PtCo2Si6 (Immm), (001) surface, 11.5 Å film
functional: vdW-DF-cx
WF: 4.80 eV

intermetallic TaMo4 (R-3m), (0001) slab, film 18.2 angstroms in thickness
functional: SCAN
WF: 4.01 eV

rock salt SnSe (Fm-3m), (001) slab, film 14.9 angstroms in thickness
functional: LDA
WF: 4.19 eV
experiment: SnSe (Pnma): work function 3.9 eV

ε-FeSi-type NiSi, (001) slab, film 6.8 angstroms in thickness
functional: PBEsol
WF: 4.57 eV
experiment: NiSi (Pnma): work function 4.82 eV

Hf2TiN3 (hafnium titanium nitride) (Immm), (001) slab, film 14.0 angstroms in thickness
functional: rev-vdW-DF2
WF: 3.76 eV

β-Sn3N4, (0001) slab, film 5.2 angstroms in thickness
functional: BLYP
WF: 5.52 eV

PtNiGe2 (platinum nickel germanide) (Pmc21), (010) slab, film 6.1 angstroms in thickness
functional: PBEsol
WF: 4.69 eV

LiAg2Cd (P4/mmm), (110) surface, 4.5 Å film
functional: PBE+D3(BJ)
WF: 3.50 eV

RuNi7Si4 (C2/m), (100) surface, 15.2 Å film
functional: PBEsol
WF: 4.47 eV

ZrTiSi2, (100) film, about 7 Å thick (on the ordered crystal's own axes)
functional: PBEsol
WF: 3.79 eV

V3GeN (Cmcm), (110) slab, film 5.7 angstroms in thickness
functional: r2SCAN
WF: 3.93 eV

TaMo3N4 (tantalum molybdenum nitride), (10-10)-oriented film, ~7 Å thick, outermost N replaced by C
functional: PBEsol
WF: 4.83 eV

TiSe (titanium selenide), (001)-oriented film, approximately 9 Å thick
functional: PBE
WF: 3.94 eV

beta-tin-type InSb (I-4m2), (100) surface, 14.5 Å film
functional: PBEsol+D3(BJ)
WF: 4.26 eV
experiment: InSb (F-43m): work function 4.77 eV (300 K, photoelectric emission)

intermetallic SrAg2, (110)-oriented film, approximately 8 Å thick
functional: r2SCAN
WF: 3.21 eV

HfTi2N2O (I4mm), (110) surface, 8.7 Å film
functional: PBE
WF: 2.29 eV